Compound	Symmetry	System	Method	Remark	Result
antarcticite (CaCl2·6H2O)	-	(0001) face, outermost layer 3 H, subsurface 3 O, from the bulk band edges	HSE06	-	IP 8.25 eV
CuSnF6	No. 2	(1 0 -1) face, outermost layer half a plane of F, subsurface 2 F, CuSn, 2 F and 2 F	r2SCAN	-	surface energy per unit area 0.34 J/m2
Ti3C2N	No. 71	(0 0 1) face, outermost layer half a plane of TiN, subsurface TiC	r2SCAN	-	Ti surface-atom displacement along the outward normal, referenced to the slab center -0.22 Å; N surface-atom displacement along the outward normal, referenced to the slab center -0.13 Å
wurtzite ZnO	P63mc	Cl on O's site next to a vacancy of O	r2SCAN	-	association energy for (Cl_O–V_O)^3+ formed from Cl_O^+ + V_O^2+ (energy cost of separating the pair) -0.74 eV; association energy for (Cl_O–V_O)^+ formed from Cl_O^+ + V_O^0 (energy cost of separating the pair) 0.10 eV
W6Fe6C	No. 227	(1 1 0) face, outermost layer half a plane of Fe, subsurface 2 W	r2SCAN	-	WF 4.37 eV
Ca3SiN3F	No. 15	(0 0 1) face, outermost layer CaF, subsurface N	r2SCAN	The ionisation energy lies outside the usual range, so it may be wrong	surface energy per unit area 1.03 J/m2
ZnAlON	No. 26	(0 1 0) face, outermost layer Zn, subsurface N, from the bulk band edges	HSE06	-	EA 3.26 eV
YSi3N5	No. 19	interstitial silicon, under the most favorable growth conditions for the defect	r2SCAN with HSE06 band edges	-	formation energy with the Fermi level at midgap 3.95 eV
Cu2WO4	No. 2	hydrogen interstitial defect	r2SCAN with HSE06 band edges	-	donor level (+/0) above E_v 1.44 eV; donor level (+/0) below E_c 0.90 eV; acceptor level (0/−) above E_v 1.61 eV; acceptor level (0/−) below E_c 0.73 eV
Ba2CaBi2	No. 36	carbon on the bismuth site, site at 0 0.18 0.74, multiplicity 4, Wyckoff letter a	r2SCAN+rVV10 with HSE06 band edges	-	zero-phonon transition energy for hole capture by the q = -1 defect 0.81 eV; reorganization energy for hole capture by the q = -1 defect 0.45 eV; average phonon energy ⟨ħω⟩ for hole trapping at a defect of charge -1 15 meV; ΔE_b (classical, nonradiative hole capture, q = -1) 0.07 eV
Mg2CdS3	Fdd2	interstitial H, in the growth that favours it most	r2SCAN with HSE06 band edges	-	formation energy in the +1 charge state with the Fermi level at the valence band maximum -0.23 eV; formation energy in the -1 charge state with the Fermi level at the valence band maximum 4.53 eV
Ba4AsO	No. 8	-	r2SCAN+rVV10	-	cell volume per atom 44.6 Å³ per atom
SrY2O4	Fd-3m	La on Sr's site, in the growth that favours it most	r2SCAN with HSE06 band edges	further charges may be stable	formation energy in the +1 charge state with the Fermi level at the valence band maximum -4.24 eV
Cd3ZnSe4	No. 215	indium on the cadmium site	HSE06	-	donor level (+/0) above E_v 1.68 eV; donor level (+/0) below E_c 0.02 eV
C15 CaNi2	No. 227	(1 0 0) face, outermost layer half a plane of Ni, subsurface Ca	r2SCAN	-	WF 3.12 eV
Ba6Te2Se3S	No. 12	(5 1 2) face, outermost layer Ba2TeSe (out of Ba6Te2Se3S), subsurface Ba4TeSe2S (out of Ba6Te2Se3S) and Ba6Te2Se3S	r2SCAN+rVV10	-	energy of occupied surface states above the valence band maximum 0.12 eV; azimuthally averaged tensile surface stress 0.3 N/m